Calculated properties

DD-PBE0 on HSE06 geometries run on monoclinic HfO2 [P21/c], interstitial Fe, charge +1, spin 3/2, about Ci symmetry, nucleus: Hf with 7 O at 2.08 to 2.26 Å and 1 Fe at 2.48 Å, 2.48 Å from the atom with the most spin, mean of 2 alike (remark: hardly checked against measurements for such a metal; the isotropic part lacks core polarization) finished: isotropic ¹⁷⁷Hf hyperfine coupling a = -5.93 MHz, axial ¹⁷⁷Hf hyperfine coupling b (A∥ = a + 2b) = -0.51 MHz
r2SCAN+rVV10 run on Pbcn-Hf0.5Zr0.5O2 containing 6.25 at.% Nb (cation basis) and 3.12 at.% N (anion basis), zero stress, one Hf15Zr15Nb2O62N2 special quasirandom structure (SQS) (remark: not checked against measurements) finished: shortest edge of the pseudocubic cell = 4.946 Å, middle edge of the pseudocubic cell = 5.193 Å, longest edge of the pseudocubic cell = 5.688 Å
rev-vdW-DF2 run on NiI2 on δ-Ni2Si(100), Ni-terminated, in the b < a < c axis setting (remark: this method missed its lab check on binding energies; some starts fell apart, so it may be short-lived) finished: harmonic free energy of adsorption at 10 Pa (200 °C) = -3.34 eV, harmonic free energy of adsorption at 10 Pa (300 °C) = -3.07 eV, harmonic free energy of adsorption at 10 Pa (400 °C) = -2.79 eV
ωB97X-D3(BJ) run on gaseous InHCl2 finished: dipole moment = 2.61 D